Calculations on the reaction RuO4 → RuO3* + O* on clean copper (100) surface (1.01 nm² cell) with r2SCAN+rVV10 yield a dTS(Ru–O) of the bond cleaved in the reaction of 2.25 Å, a lower bound on ν_imag of the transition state of 49 cm⁻¹ and a zero-point energy correction to the transition-state energy relative to the separated reactants of -0.05 eV.

Calculations on the reaction [C4H9S]* + Ru(tmm)(CO)3 → [C4H9S]Ru(tmm)(CO)2* + CO (Ru(tmm)(CO)3 = tricarbonyl(trimethylenemethane)ruthenium) at a full inhibitor layer of butanethiol (bound by BuSH + F* → C4H9S* + HF; 4.2 per nm²) on a-HfO2 (F coverage: 6.7 nm⁻²) (1.19 nm² cell) with r2SCAN+rVV10 (remark: not checked against measurements; one patch of a glass that a learned potential made; the slab has a lower form) yield a final-state energy with products adsorbed, relative to reactants at infinite separation of 1.25 eV and a ΔE, separated reactants → separated products of 1.43 eV.

With RPBE//r2SCAN+rVV10, we obtain for the reaction Cu(dmap)2 → C10H23CuN2O2* + H* (by C-H scission; Cu(dmap)2 = bis(1-dimethylamino-2-propoxo)copper) on clean ruthenium (0001) surface (1.57 nm² cell) (remark: r2SCAN+rVV10 missed its lab check on barriers; other bonds change too; the adsorbed molecule has a nearly broken bond) an ETS − EIS, with the adsorbed state as initial state (IS) of 0.92 eV.

Calculations on the reaction [C2H3O2]* + RuCpEt(CO)2 → [C2H3O2]Ru(C5H5)Et(CO)* + CO (RuCpEt(CO)2 = dicarbonyl(cyclopentadienyl)(ethyl)ruthenium) at a full inhibitor layer of acetic acid (bound by AcOH + OH* → C2H3O2* + H2O; 3.4 per nm²), less one molecule per cell, on a-SiO2 (4.1 OH/nm²) (1.45 nm² cell) with r2SCAN+rVV10 (remark: an unconfirmed saddle; one patch of a glass that a learned potential made; the slab has a lower form) yield a length of the reacting Ru–O bond in the transition-state structure of 2.14 Å and a length of the reacting Ru–C bond in the transition-state structure of 2.27 Å.

With r2SCAN+rVV10, we obtain for the reaction AlCl3 → AlCl2* + Cl* at a full inhibitor layer of butanethiol (bound by BuSH → C4H9S* + ½ H2; 6.1 per nm²) on clean tungsten (110) surface (1.48 nm² cell) (remark: the inhibitors move aside, over an unknown barrier) a Bader charge on the reacting W atom in the transition state of -0.04 e, a Bader charge on the reacting Al atom in the transition state of 1.85 e and a Bader charge on the reacting Cl atom in the transition state of -0.72 e.

With transition-state theory on r2SCAN+rVV10, we obtain for the reaction AlHMe2 → C2H6Al* + H* (by C-H scission, on the surface's metal atoms; AlHMe2 = hydridodimethylaluminium) at a full inhibitor layer of butanethiol (bound by BuSH → C4H9S* + ½ H2; 5.6 per nm²), less one molecule per cell, on bare (100) face of TiN (1.78 nm² cell, gas at 10 Pa) (remark: not checked against measurements; from a constrained structure, not a true saddle; the inhibitors move aside, over an unknown barrier; the reference layer relaxed to a lower form; with estimated vibrations) an Arrhenius activation energy of the surface reaction starting from the adsorbed state at 250 °C of 1.33 eV, a log10 of the prefactor of the reaction from the adsorbed state in s⁻¹ at 250 °C of 13.2, a log k (base 10, k in s⁻¹) for the surface reaction from the adsorbed state at 250 °C of 0.4 and a log10 of the reactive sticking coefficient at 250 °C of -8.1.